At the PBE level, AgTe3 (Im-3m) (+1.5% uniaxial strain along [111]) shows a lattice parameter a of 6.154 angstrom, a density ρ of 6.995 g/cm3, an average nearest-neighbor distance of 3.077 angstrom, a shortest center-to-vertex distance in the Ag coordination polyhedron of 3.077 angstrom, a longest Ag–X distance (X = first-shell neighbor) of 3.077 angstrom and an average transverse strain of -0.562 %.

At the r2SCAN+rVV10 level, YAlO<sub>3</sub> (P3m1) shows a calculated smallest valence-to-conduction band gap at the same k-point of 3.799 eV.

At the PBEsol level, MnFeNi<sub>2</sub>P<sub>2</sub> (Pmn2<sub>1</sub>) (-1% (001) biaxial strain) shows a longest Mn–X distance (X = first-shell neighbor) of 2.313 angstrom and a (001) out-of-plane strain of 0.912 %.

At the PBE0@PBE level, Li<sub>2</sub>NbBiO<sub>6</sub> (R-3) (ε_[0001] = +0.75%, uniaxial) shows a calculated band-gap energy of 3.65 eV.

According to r2SCAN, CoFe (Pm-3m) (remark: doubtful: it includes the strain energy of another functional's geometry) has a total-energy difference E − E_Cmmm of -95.62 meV per atom.

According to PBE, Nb<sub>5</sub>Al<sub>2</sub>C<sub>3</sub> (R-3m) has a volume of 14.1 Å3/atom.

At the rev-vdW-DF2 level, 1T-PdTe<sub>2</sub> (remark: doubtful) shows a ρλ product along [001] of 15.00 10⁻¹⁶ Ω m².

According to PBEsol, AlBAs<sub>2</sub> (Cm) (+1% (001) biaxial strain) has a longest As–X distance (X = first-shell neighbor) of 2.616 angstrom and a (001) out-of-plane strain of -0.624 %.